Calculated properties

With r²SCAN+rVV10, we obtain for the reaction C3H9OSi* + H* → C3H10OSi at a full inhibitor layer of (dimethylamino)trimethylsilane (bound by SiMe3(NMe2) + H* → SiC3H9* + C2H7N; 2.5 per nm²) on amorphous HfO2 with 6.7 OH per nm² (1.19 nm² cell) (remark: one patch of a glass that a learned potential made) a Bader charge of the reacting Hf atom at the transition state of 2.73 e and a Bader charge of the reacting H atom at the transition state of 0.64 e.